Simulation summary

r²SCAN run on Ru_Ni substitutional defect at the (011) twin boundary in MnP-type NiSi, substituting for Ni 3.1 Å from the boundary plane, one solute atom per 0.66 nm² (remark: not checked against measurements) finished: impurity segregation energy with respect to a substitutional lattice site in bulk NiSi (negative if bound) = 0.02 eV